Calculated properties

[r2SCAN ΔSCF on r2SCAN+rVV10 geometries] O-precovered Ru(0001) (0.25 ML, hcp sites, 2×2), surface Ru atom (bonded to 9 Ru, and to Cl of the adsorbate; 1.2 Å below the adsorbate-free surface's top heavy atom; one of 2 alike) beside reacted SOCl2 (split into OS (on Ru) and 2 × Cl (on Ru)), surface coverage 0.99 nm⁻² (remark: other products may be lower): Ru 3d5/2 core-level binding energy (CLBE, Fermi-level reference, aligned to one measured peak) = 279.62 eV, ΔE_B(Ru 3d5/2) relative to the substrate line = -0.38 eV, Ru 3d5/2 XPS shift due to initial-state effects, measured from the substrate's own peak = -0.30 eV, ΔBE_final(Ru 3d5/2) vs. substrate peak = -0.08 eV
[r2SCAN ΔSCF on r2SCAN+rVV10 geometries] bare RuAl(110), surface Ru atom (bonded to 6 Al and 4 Ru, and to C and O of the adsorbate; 0.1 Å above the adsorbate-free surface's top heavy atom; one of 3 alike) beside intact adsorbed Mo(CO)6, coverage 1.00 per nm² (remark: its lab check passed, but had no case like this; its calibration, in a metal, may not carry over; at best metastable, as a reacted form is lower): Ru 3d5/2 core-level binding energy (CLBE, Fermi-level reference, aligned to one measured peak) = 278.95 eV